{"formula": "Ba2ZrSnO6", "sg": "Fm-3m", "case": "Sb substituting for Sn, 1 in 4", "xc": "DFT-PBE", "remark": "doubtful", "ΔE_sub [eV]": 1.69}
{"formula": "O6RuSr2Zr", "sg": "No. 87", "xc": "SevenNet-0 (machine-learned potential)", "cell volume per atom [Å³ per atom]": 13.5}
{"formula": "GeO4Sn", "sg": "No. 65", "xc": "DFT-PBE", "cell volume per atom [Å³ per atom]": 11.2}
{"formula": "SnGe2SiO8", "sg": "C2/m", "case": "Cl substituting for O (next to 2 Ge and 1 Si), 4.17% Cl", "xc": "DFT (LDA)", "theoretical widest band gap in the vicinity of the Fermi level [eV]": 1.603, "theoretical E_LUMO − E_HOMO [eV]": 0.000}
{"formula": "HfO4Ti", "sg": "No. 216", "case": "Ga atom occupying a Hf lattice site (Ga_Hf), 1 in 4", "xc": "DFT-PBEsol", "remark": "doubtful", "ΔE_sub [eV]": 6.88}
{"formula": "TiGe2O6", "sg": "C2", "case": "(001) surface, 11.6 Å film", "xc": "PBEsol+U", "ionization energy [eV]": 8.28}
{"formula": "elemental silver (Ag)", "xc": "DFT-PBEsol", "unit-cell parameter a [Å]": 4.051, "density ρ [g/cc]": 10.78, "average nearest-neighbor distance [Å]": 2.864, "minimum interatomic distance [Å]": 2.864, "measured": "a = 4.08 Å, density = 10.5 g/cm³ (bulk)"}
{"formula": "AlN5Sc4", "sg": "No. 12", "xc": "SevenNet-0 (machine-learned potential)", "cell volume per atom [Å³ per atom]": 10.9}